First-principles data

Calculations on gaseous Mn(SiH3)(CO)5⁻ (doublet, anion of: pentacarbonyl(silyl)manganese) with ωB97X-D3(BJ) yield a lowest integrated Hirshfeld spin density on a single carbonyl ligand of 0.00 and a highest CO ligand spin population (Hirshfeld) of 0.42.

Calculations on gaseous Mn(NH2)(CO)3⁺ (sextet, cation of: amidotricarbonylmanganese) with ωB97X-D3(BJ) (remark: a ground state's spin is unsure) yield a lowest integrated Hirshfeld spin density on a single carbonyl ligand of 0.08 and a highest CO ligand spin population (Hirshfeld) of 0.09.